## coherently strained Al0.25Ga0.75N on GaN(0001), N atom (bonded to 1 Al at 1.92 Å and 3 Ga at 1.94 to 1.97 Å; 3.2 Å from the defect's centre; 1.0 Å into the Al0.25Ga0.75N from the interface at the Ga face (0001) of GaN) at an N vacancy (charge +1; 1.6 Å into the GaN from the interface at the Ga face (0001) of GaN) in a stack
HSE06 ΔSCF results
remark: atoms' shifts narrowly missed their lab check; one small model of the interface; the alloy is an ordered stand-in
core-level N 1s binding-energy shift (relative to the same atom without the defect): 0.39 eV

## bare Al(111) surface, N atom (bonded to 2 C and Si, and to Al of the surface) of intact adsorbed SiH3(NMe2), coverage 0.91 × 10¹⁴ cm⁻²
r2SCAN ΔSCF on r2SCAN+rVV10 geometries results
remark: not checked against measurements
core-level N 1s binding-energy shift (relative to N bonded to 2 C and Si in gaseous SiH3(NMe2), after adding the adsorbate-free surface's work function): -0.03 eV
initial-state part of the N 1s shift (relative to N bonded to 2 C and Si in gaseous SiH3(NMe2), after adding the adsorbate-free surface's work function): 2.47 eV
final-state (screening) part of the N 1s shift (relative to N bonded to 2 C and Si in gaseous SiH3(NMe2), after adding the adsorbate-free surface's work function): -2.50 eV

## wurtzite GaN [P63mc], Li on Ga's site next to interstitial H, charge -1, atom: N with 1 H at 1.01 Å and 3 Ga at 1.95 Å, 1.0 Å from the defect
PBEsol ΔSCF on r2SCAN geometries results
remark: such values missed their lab check
core-level N 1s binding-energy shift (relative to the perfect crystal): 0.39 eV

## hydroxylated monoclinic ZrO2(-111), with 4.5 bridging OH per nm², N atom (in C6H16HfN2; bonded to 2 C and Hf; accepting an H bond from O) of the adsorbed product of the step O-H* + O-Hf(NEtMe)3* → (O)2Hf(NEtMe)2* + HNEtMe (earlier: Hf(NEtMe)4 binds at O-H and loses NEtMe as HNEtMe), coverage 0.75 per nm²
r2SCAN ΔSCF on r2SCAN+rVV10 geometries results
remark: not checked against measurements; the product may have lower forms
core-level N 1s binding-energy shift (relative to N bonded to 2 C and Hf in gaseous Hf(NEtMe)4): -0.54 eV
initial-state part of the N 1s shift (relative to N bonded to 2 C and Hf in gaseous Hf(NEtMe)4): 0.41 eV
final-state (screening) part of the N 1s shift (relative to N bonded to 2 C and Hf in gaseous Hf(NEtMe)4): -0.95 eV